Computed values

Co/Si-terminated CoSi2(110) with O in a subsurface interstitial position, O coverage 4.9 atoms/nm² (4 per cell), most weakly bound atom at its most stable subsurface site within 2.15 Å of the surface, the rest staying adsorbed by rev-vdW-DF2 (remark: this method missed its lab check on pure metals; a whole plane shifted sideways, so it may depend on the slab's size) → energy relative to O on the surface 2.16 eV
interstitial O in the Pd(111) subsurface, 5.0 O/nm² adlayer (3 per cell), weakest-bound atom placed in its most stable position 2.15 to 4.3 Å beneath the surface, all others adsorbed by RPBE on rescaled rev-vdW-DF2 geometries (remark: the same calculation in rev-vdW-DF2 missed its lab check on pure metals) → energy relative to O on the surface 1.67 eV